Computed values

Q: What does r2SCAN give for orthorhombic Na2GeS3 (Cmc21)?
A: The energy of formation is -0.98 eV/atom.

Task: estimate the Ziman's formula (on r2SCAN's electron-phonon coupling, with PBEsol's spin-orbit correction) result for tetragonal Hf4N5 (I4/m) (spin-orbit: if heavy).
Answer: rise of the phonon-limited resistivity with temperature at 300 K 0.409 % per K

Q: What does r2SCAN give for Mn2TiO6 (P42/mnm)?
A: The net moment is 0.00 μB/atom.

Q: What does at 0 K, r2SCAN+rVV10 give for monoclinic TiP2O7 (titanium pyrophosphate) (Pc)?
A: The largest clamped Pockels coefficient r is 23.54 pm/V, the largest clamped n³r is 130.6 pm/V and the clamped n³r over the permittivity along the field in the best direction is 18.44 pm/V.